MoPt5Cu4 in P4/mmm, #123, (101) face, film thickness 10.9 Å by HSE06 → theoretical band gap 0.00 eV
SrNiS2O in Cmcm, #63 by HSE06 → theoretical band gap 0.00 eV
BaRhTeO6 in P312, #149, (11-20) face, film thickness 5.2 Å by HSE06 → theoretical band gap 2.01 eV
IrZn2Ge in P63/mmc, #194, (0001) face, film thickness 4.1 Å by HSE06 → theoretical band gap 0.00 eV
WMo9 in P4/mmm, #123, (110) face, film thickness 4.4 Å by HSE06 → theoretical band gap 0.00 eV
Zn4P2BrCl in I-4 by HSE06 → theoretical band gap 2.78 eV
Ga2SbS4 in I4/m, #87, (100) face, film thickness 3.6 Å by r2SCAN → theoretical band gap 0.00 eV
Ti6Al2O in P-3m1, #164, (0001) face, film thickness 9.3 Å by PBEsol+DMFT → theoretical band gap 0.00 eV
YCoGe2 in Cmcm, #63, (100) face, film thickness 8.2 Å by HSE06 → theoretical band gap 0.00 eV
Ba2CdAs2 in Ibam, #72 by PBEsol+D3(BJ) → theoretical band gap 0.87 eV
Zr3TiAs4 in P3m1, #156, (11-20) face, film thickness 9.3 Å by r2SCAN+SOC → theoretical band gap 0.00 eV
Ti2RuNi2Al5 in P4/mmm, #123, (110) face, film thickness 4.1 Å by HSE06 → theoretical band gap 0.00 eV
Ca3La4, thin (101)-oriented layer, ~11 Å thick ({771} of the parent cubic lattice), outermost Ca replaced by Sr by HSE06 → theoretical band gap 0.00 eV
GaAl4Sb5 in I-4m2 by HSE06 → theoretical band gap 1.52 eV [measured: Al0.8Ga0.2Sb (alloy, F-43m): band gap 1.49 eV (300 K, cast ingot, p-type 8.6e17 to 2.8e18 cm-3, optical)]
anti-K2NiF4-type K4OBr2, (100) face, film thickness 5.1 Å by HSE06 → theoretical band gap 2.21 eV
CaY2O2 in I4/mmm, #139, (100) face, film thickness 3.9 Å by HSE06 → theoretical band gap 0.00 eV
HfZrZn4, thin (100)-oriented layer, thickness ≈ 8 Å, indexed as {11-20} in the underlying hexagonal cell, Li substituted for the outermost Zn by HSE06 → theoretical band gap 0.00 eV
calcium tungsten oxide in I41/a, #88 by HISS → theoretical band gap 6.61 eV
Nb3Se4 in P63/m, (0001) surface, 3.4 Å film by MS0 → theoretical band gap 0.00 eV [measured: bulk Nb3Se4 (Nb3Te4 type, P63/m): band gap 0 eV (a metal, no gap)]
Ni4Pd in Immm, #71 by r2SCAN+rVV10 → theoretical band gap 0.00 eV
gallium monoxide in P41212, #92 by r2SCAN+SOC → theoretical band gap 4.08 eV
HfZr2NbN4 in R3m, #160 by TM → theoretical band gap 0.00 eV
Y2ScGe2 in P4/mbm, #127 by vdW-DF3-opt1 → theoretical band gap 0.00 eV
Zr2GaC in R-3m, #166 by HSE06 → theoretical band gap 0.00 eV
Pd2Se3 in Pbcn, #60 by HSE06 → theoretical band gap 0.00 eV
Co3Ni2 in R-3m, #166 by PBEsol+DMFT → theoretical band gap 0.00 eV
ScV2 in I4/mmm, #139, (101) face, film thickness 9.0 Å by r2SCAN → theoretical band gap 0.00 eV
LiBiS in P21/m, #11 by HSE06 → theoretical band gap 0.00 eV
WRu4Al3 in I4/mmm, #139, (100) face, film thickness 8.5 Å by r2SCAN+SOC → theoretical band gap 0.00 eV
Mo3MnAl2C2 in P3m1, #156 by HISS → theoretical band gap 0.00 eV
Pt3Sn in P63/mmc, (0001) surface, 4.6 Å film by HSE06 → theoretical band gap 0.00 eV
Ca3MnGa3Ge2 in P-62m, #189, (10-10) face, film thickness 18.1 Å by HISS → theoretical band gap 0.00 eV